Simulation summary

Q: What does HSE06 give for wurtzite-stannite Cu2MgSiSe4?
A: The calculated least direct gap is 2.15 eV.

Task: estimate the HSEsol result for HfGe2O6 (Pbcn, no. 60).
Answer: calculated least direct gap 5.14 eV, calculated band gap with spin-orbit coupling 5.14 eV, density 8.06 g/cm³ and energy above competing phases 35 meV/atom

Q: What does HSE06 give for CsCuPdS5 (P21/m, no. 11)?
A: The calculated least direct gap is 2.04 eV.

Task: estimate the HSE06 result for Cu2ZnSiSe2S2 (P1, no. 1).
Answer: calculated least direct gap 2.44 eV and calculated band gap with spin-orbit coupling 2.42 eV

Task: estimate the r2SCAN result for zircon-type neodymium vanadate (remark: 4f levels left out).
Answer: calculated least direct gap 3.38 eV
Measurements on NdVO4 (I41/amd) find a band gap of 3.72 eV (zircon, single crystal, optical absorption).

Q: What does HSE06 give for Tb2Ti2O7 (Fd-3m) (remark: 4f levels left out)?
A: The calculated least direct gap is 4.51 eV and the calculated band gap with spin-orbit coupling is 4.50 eV.

Q: What does HSE06 give for PbFCl-type strontium fluorochloride?
A: The calculated least direct gap is 7.37 eV, the calculated band gap with spin-orbit coupling is 7.32 eV, the density is 3.93 g/cm³ and the energy above competing phases is -34 meV/atom.

Task: estimate the HSE06 result for Ba4TiAs4 (P-43n).
Answer: calculated least direct gap 1.62 eV and calculated band gap with spin-orbit coupling 1.55 eV

Task: estimate the HSE06 result for MnHfBr6 (P-31c, no. 163).
Answer: calculated least direct gap 3.85 eV

Task: estimate the HSE06 result for SrAs3 (C2/m).
Answer: calculated least direct gap 0.65 eV, calculated band gap with spin-orbit coupling 0.46 eV, density 5.05 g/cm³ and energy above competing phases 19 meV/atom

Q: What does HSE06 give for CdI2-type magnesium chloride?
A: The calculated least direct gap is 6.95 eV.
Experiment gives MgCl2 (R-3m) a band gap of 9.2 eV.

Q: What does HSE06 give for cadmium telluride?
A: The calculated least direct gap is 1.56 eV and the calculated band gap with spin-orbit coupling is 1.26 eV.
In experiments on it, the band gap is 1.44 eV (298 K) and the band gap is 1.5 eV (sphalerite, at Γ).

Q: What does HSE06 give for layered perovskite strontium orthotitanate?
A: The calculated least direct gap is 3.72 eV.

Task: estimate the HSE06 result for lanthanum arsenate (P21/c, no. 14).
Answer: calculated least direct gap 5.47 eV

Task: estimate the HSE06 result for MgGa2SiN4 (Pmn21).
Answer: calculated least direct gap 4.54 eV, calculated band gap with spin-orbit coupling 4.46 eV, density 4.69 g/cm³ and energy above competing phases 5 meV/atom

Q: What does HSE06 give for MgGaAlO4 (Imma, no. 74)?
A: The calculated least direct gap is 5.30 eV.

Task: estimate the HSE06 result for Ra3GeO5 (I4/mcm, no. 140).
Answer: calculated least direct gap 3.79 eV and calculated band gap with spin-orbit coupling 3.69 eV

Task: estimate the HSE06 result for AgIn4GaSe8 (P-42m, no. 111).
Answer: calculated least direct gap 1.38 eV and calculated band gap with spin-orbit coupling 1.28 eV

Task: estimate the HSE06 result for C4H4N8 (P21/c, no. 14).
Answer: calculated least direct gap 4.26 eV

Task: estimate the HSE06 result for magnesium hafnate (R-3, no. 148).
Answer: calculated least direct gap 6.78 eV and calculated band gap with spin-orbit coupling 6.74 eV

Q: What does HSE06 give for ordered Ge0.5Si0.5S2 (I222, no. 23)?
A: The calculated least direct gap is 4.03 eV, the calculated band gap with spin-orbit coupling is 3.76 eV, the density is 1.94 g/cm³ and the energy above competing phases is 15 meV/atom.

Q: What does HSE06 give for CsNbN2 (Pbca)?
A: The calculated least direct gap is 2.71 eV and the calculated band gap with spin-orbit coupling is 2.68 eV.

Q: What does HSE06 give for Mn2Sc2O7 (Fd-3m, no. 227)?
A: The calculated least direct gap is 3.03 eV, the density is 4.75 g/cm³ and the energy above competing phases is -28 meV/atom.

Task: estimate the HSE06 result for AgMg2InTe4 (I-42m).
Answer: calculated least direct gap 2.03 eV, calculated band gap with spin-orbit coupling 1.77 eV, density 4.77 g/cm³ and energy above competing phases 5 meV/atom

Q: What does HSE06 give for Cu2CdSiTe2Se2 (Fmm2, no. 42)?
A: The calculated least direct gap is 1.18 eV.

Task: estimate the HSE06 result for Zn2Ni3SbO8 (C2/m, no. 12).
Answer: calculated least direct gap 1.45 eV, density 6.17 g/cm³ and energy above competing phases -5 meV/atom

Q: What does HSE06 give for AgZnGaTe3 (Cm, no. 8)?
A: The calculated least direct gap is 0.98 eV and the calculated band gap with spin-orbit coupling is 0.83 eV.

Q: What does HSE06 give for Mg3Si2O5(OH)4 (P31m, no. 157)?
A: The calculated least direct gap is 6.28 eV.

Task: estimate the HSE06+D3 result for gamma-CuBr (F-43m).
Answer: calculated least direct gap 2.22 eV, calculated band gap with spin-orbit coupling 2.16 eV, density 5.36 g/cm³ and energy above competing phases -85 meV/atom
Experimentally, it has a band gap of 2.94 eV (cubic, 300 K, direct), a band gap of 2.91 eV (zinc blende, 300 K) and a density of 5.26 g/cm³ (sphalerite, shock-synthesized, metastable contracted cell).

Q: What does HSE06 give for CaBi2Se4 (R-3m, no. 166)?
A: The calculated least direct gap is 1.17 eV.

Task: estimate the HSE06+D3 result for Ta3TeI7 (P63mc, no. 186).
Answer: calculated least direct gap 1.20 eV, calculated band gap with spin-orbit coupling 1.08 eV, density 7.90 g/cm³ and energy above competing phases -45 meV/atom

Q: What does HSE06 give for In4SeS5 (P3m1)?
A: The calculated least direct gap is 2.17 eV and the calculated band gap with spin-orbit coupling is 2.06 eV.